{"compound": "cubic Cs2CoF6 (cesium hexafluorocobaltate(IV))", "space_group": "No. 225", "method": "hybrid DFT (HSE06)", "net magnetic moment [μB per atom]": 0.11}